First-principles data

At the transition-state theory on optB88-vdW//r²SCAN+rVV10 level, the reaction C4H11OSi* → CH3* + C3H8OSi* at a full inhibitor layer of methoxytrimethylsilane (bound by SiMe3(OMe) → SiC4H11O* + ½ H2; 2.7 per nm²) on clean (110) surface of tungsten (simulation cell cross-section 1.48 nm²) (remark: r2SCAN+rVV10 missed its lab check on layers' densities and losses; a product that is written as adsorbed lies loose; other bonds change too; some of the layer's molecules broke further as it was packed; the products may lie far above their lowest places) shows a log10 of the reverse rate constant in s⁻¹ (250 °C) of 6.5.
At the transition-state theory on optB88-vdW//r²SCAN+rVV10 level, the reaction Ru(chd)(CO)3 → C9H7O3Ru* + H* (by C-H scission, on the surface's metal atoms; Ru(chd)(CO)3 = tricarbonyl(1,3-cyclohexadiene)ruthenium) at a full inhibitor layer of butanal (bound by butanal → C4H7O* + ½ H2; 5.6 per nm²), less one molecule per cell, on clean TiN(100) surface (in-plane cell area 1.78 nm², pressure of the gas 10 Pa) (remark: not checked against measurements; a product has no bond to the surface, and might desorb; its electronic state is in doubt; with estimated vibrations) shows a log10 of the reverse rate constant in s⁻¹ (250 °C) of 10.0.